At the LAK level, Li2La2Si2Ge in Cmc21 shows an E_form of -0.65 eV atom⁻¹. According to GGA-PBEsol, MgCdTe2 in P-4m2 has an a of 4.581 angstrom and a cell length c of 6.441 angstrom.